DFT results

optB88-vdW on rev-vdW-DF2 geometries run on pristine (100) facet of Cu, ordered monolayer of the sulfonic acid C18H38O3S (R-SO3H → RSO3* + ½ H2, R = octadecyl) (remark: not checked against measurements; a small difference, which magnifies errors) finished: reaction energy per added molecule (on going from 3.94 to 4.51 per nm², negative if favourable) = -4.0 eV, reaction energy per added molecule (on going from 4.51 to 5.26 per nm², negative if favourable) = -3.1 eV